Simulation summary

With HISS, we obtain for P on Se's site in zinc-blende ZnSe (space group F-43m) (net spin 0 μB at charge +1 and 1 μB at charge 0) (remark: from an extrapolated curve; such values missed their lab check) a Franck–Condon relaxation energy in charge state +1 after a vertical transition from charge state 0 of 0.88 eV.
Calculations on the reaction Si-H + NH3 → Si-NH2 + H2 of one molecule with one Si-H bond in amorphous hydrogenated silicon with 10 at.% hydrogen content (simulated as H12Si108) (attack on Si at one representative 1.5 Å bond, its nearest-neighbour distances being 1.50 Å to H and 2.30, 2.32 and 2.32 Å to Si, with the outgoing H attached to 1 Si) with PBE0-D3(BJ) on r²SCAN+rVV10 geometries (remark: a learned potential made the glass) yield a calculated E_g (Γ point, unreacted cell without the molecule) of 2.33 eV, a calculated Γ-point band gap of the supercell in the pre-reaction complex of 2.12 eV and a calculated Γ-point band gap of the product supercell of 2.33 eV.